Computed values

Calculations on the etch step (*NH)Si(CH3)3 + H2O(g) → *NH2 + Si(CH3)3(OH)(g) (H2O breaking the last Si-N back bond) on α-cristobalite SiO2(101) with 4.9 single silanols per nm² (1.63 nm² cell) with r2SCAN+rVV10 (remark: this method missed its lab check on barriers; a lower path may exist) yield an E_act (adsorbed reactants → TS) of 1.22 eV, a ΔE‡ measured from the separated reactants of 0.48 eV and an Ea,rev (from adsorbed products) of 1.09 eV.